DFT results

According to HSE06 on r2SCAN geometries, an O atom (bonded to 2 In and 2 Ga; 2.49 Å from the defect) at an O vacancy (charge 0; the missing O was bonded to 4 Ga; nearest metals Ga at 1.5 Å, Ga at 2.0 Å, Ga at 2.3 Å, Ga at 2.4 Å and Ga at 3.3 Å) in amorphous InGaO_x (In/Ga = 1/5) (remark: such values missed their lab check; a learned potential made the glass) has a quadrupole coupling C_Q of ¹⁷O of -3.32 MHz.
According to r2SCAN+rVV10, one CO molecule in amorphous TiSi2O6 (at one cell's bottleneck, in a ring of 2 Ti, 4 Si and 6 O atoms, centred 1.91 Å from the nearest atom of the undisturbed glass, closest contact O to O 2.55 Å, at the transition state) (remark: a learned potential made the glass) has a harmonic wavenumber of the guest with the glass held still (highest mode) of 2150 cm-1, a harmonic wavenumber of the guest with the glass held still (2nd highest mode) of 310 cm-1, a harmonic wavenumber of the guest with the glass held still (3rd highest mode) of 280 cm-1, a harmonic wavenumber of the guest with the glass held still (4th highest mode) of 220 cm-1 and a harmonic wavenumber of the guest with the glass held still (5th highest mode) of 200 cm-1.
At the HSE06 on r2SCAN+rVV10 geometries level, wurtzite GaN with Gd on 33.3% of the cation sites ((0001) film at -1% biaxial strain, one quasi-random Ga32Gd16N48 cell, uniform polarization reversal through the layered hexagonal structure) (remark: not checked against measurements) shows a switching barrier of 381.9 meV per formula unit.
According to r2SCAN-D4//ωB97X-D3(BJ), the gas-phase dissociative ionization e⁻ + Si(NMe2)4 → Si(NMe2)3 + NMe2⁺ (rearranged) + 2 e⁻ (remark: not checked against measurements) has a thermochemical threshold energy at 0 K of 9.80 eV.
According to LAK on r2SCAN geometries, an O atom (bonded to 2 In and 1 Ga; 3.76 Å from the defect) at interstitial H (charge -1; as H on metal; nearest metals Ga at 1.8 Å, In at 2.1 Å, In at 2.4 Å, In at 3.3 Å and Ga at 3.5 Å) in amorphous InGaO_x (In/Ga = 1/2) (remark: such values missed their lab check; a learned potential made the glass; usually not the lowest form at this charge; includes a lasting rearrangement of the glass) has a quadrupole coupling C_Q of ¹⁷O of 4.90 MHz.
At the DFT-r2SCAN level, Mg on the Ti site in pentatitanium trisilicide (space group P63/mcm) (lowest-energy inequivalent site, rich limits bounded by the elemental phases or spontaneous vacancy formation, competing compounds not considered) (remark: not checked against measurements) shows a solution energy (Ti-rich, Mg from bulk Mg) of 1.45 eV and a solution energy (Si-rich, Mg from bulk Mg) of 0.15 eV.
At the r2SCAN molecular dynamics level, the recoil ejection of Cl from the surface of initially bare Cu(110), then modified (added Cl: 5.6 per nm²) (kick along the outward normal to the Cl atom, which has 2 Cl-Cu bonds to the surface and is outermost, 0.72 nm² cell at 0 K, one trajectory after a recoil of 4.052 eV) shows a greatest force pulling the Cl back of 2.27 eV/Å, a rise of the Cl at the greatest force of 0.67 Å, an angle of its flight from the normal (as the Cl comes clear) of 0 degrees, a kinetic energy of its lateral motion (as the Cl comes clear) of 0.00 eV, a kinetic energy of the slab (as the Cl comes clear) of 0.10 eV and a largest displacement in the slab (as the Cl comes clear) of 0.18 Å.
According to r2SCAN ΔSCF, the complex formed by Ti on the Mo site and F on the S site in 2H-molybdenum disulfide (2H polytype, at the measured lattice, charge -1, atom: F with 1 Ti at 2.17 Å, 2 Mo at 2.20 Å and 1 S at 2.77 Å, part of the defect) (remark: such values missed their lab check, which had only other elements) has a core-level F 1s binding-energy shift (relative to F on S's site at charge -1) of 1.58 eV, an initial-state part of the F 1s shift (relative to F on S's site at charge -1) of 1.30 eV and a final-state (screening) part of the F 1s shift (relative to F on S's site at charge -1) of 0.28 eV.